Calculated properties

Within r2SCAN+U, Fe6InRh5O18 (P-31m) is found to have a formation enthalpy of -1.4 eV per atom.
TeO2 (P21/c) was studied in r2SCAN+D4, where its formation enthalpy equals -1.1 eV per atom. As measured, TeO2 (P41212) has a formation enthalpy of -77.69 kcal/mol (298 K).
GdAsO3 (Cm) was studied in r²SCAN, where its formation enthalpy equals -2.5 eV per atom.
YRhSe3 (C2/m) (nonmagnetic calculation) was studied in r2SCAN+rVV10, where its formation enthalpy equals -1.3 eV per atom.
Within r2SCAN+rVV10, Cr2SnSe5 (C2/m) is found to have a formation enthalpy of -0.7 eV per atom.
Within PBE0, cristobalite-type BPO4 is found to have a formation enthalpy of -2.4 eV per atom.
Within r2SCAN+rVV10, Pd2Au2MoTe5 (P-1) is found to have a formation enthalpy of -0.2 eV per atom.
Within r2SCAN+rVV10, Zn3Fe2In4Te12 (I-42m) is found to have a formation enthalpy of -0.3 eV per atom.
eta-Nb3Fe3N (Fd-3m) was studied in r²SCAN, where its formation enthalpy equals -0.5 eV per atom.
KAuO2 (Pmmm) was studied in r²SCAN, where its formation enthalpy equals -0.9 eV per atom.
Zn2Au2O3 (P2/c) was studied in r²SCAN, where its formation enthalpy equals -0.9 eV per atom.
Within r2SCAN+U, NaMg6NiO8 (I4/mmm) is found to have a formation enthalpy of -2.6 eV per atom.
Within r2SCAN+rVV10, PdS2 (P2/m) (nonmagnetic calculation) is found to have a formation enthalpy of -0.3 eV per atom. As measured, PdS2 (Pbca) has a formation enthalpy of -19.4 kcal/mol, or -0.28 eV/atom (298 K).
Cr7Ge (Pmma) was studied in r²SCAN, where its formation enthalpy equals 0.0 eV per atom.
Within r²SCAN, NiCu (P-6m2) is found to have a formation enthalpy of 0.1 eV per atom.
Within r2SCAN+rVV10, ZrMoO5 (C2221) is found to have a formation enthalpy of -2.8 eV per atom.
Li2CuNbS4 (I-4) was studied in r²SCAN, where its formation enthalpy equals -1.1 eV per atom.
Within r2SCAN+rVV10, BiAl3Te6 (P-1) is found to have a formation enthalpy of -0.4 eV per atom.
Within r²SCAN, Sr2CaPbO (P4/mmm) is found to have a formation enthalpy of -1.7 eV per atom.
Within r²SCAN, Al9P (Cmc21) (nonmagnetic calculation) is found to have a formation enthalpy of -0.1 eV per atom.
Fe2Se3 (C2/m) was studied in r2SCAN+rVV10, where its formation enthalpy equals -0.3 eV per atom.
BaNi2Al (Cmmm) was studied in r²SCAN, where its formation enthalpy equals -0.2 eV per atom.
Mg6As (Pmm2) was studied in r²SCAN, where its formation enthalpy equals -0.2 eV per atom.
Within r2SCAN+rVV10, CdPb2As2 (R-3m) is found to have a formation enthalpy of -0.1 eV per atom.